Calculated properties

monoclinic Ni₅As₄ [P2₁/m] | r²SCAN+rVV10 | mass density: 8.25 g/cc | cohesive energy E_c: 4.34 eV atom⁻¹ | electronic density of states at the Fermi level N(E_F): 0.486 per eV per atom
trigonal Au₇Sn₂C [P3̄1m] | r2SCAN | mass density: 14.27 g/cc | signed distance to the hull of all other phases (positive above): 507 meV atom⁻¹ | cohesive energy E_c: 3.35 eV atom⁻¹ | electronic density of states at the Fermi level N(E_F): 0.32 per eV per atom
tetragonal ordered CuSn₁.₅Si₀.₅N₂ [P4̄2₁m] | r²SCAN+rVV10 | mass density: 5.22 g/cc | signed distance to the hull of all other phases (positive above): 121 meV atom⁻¹ | cohesive energy E_c: 4.48 eV atom⁻¹ | electronic density of states at the Fermi level N(E_F): 0.20 per eV per atom
Sr2CaH6 [P21/c] | r2SCAN | mass density: 2.96 g/cc | cohesive energy E_c: 2.84 eV atom⁻¹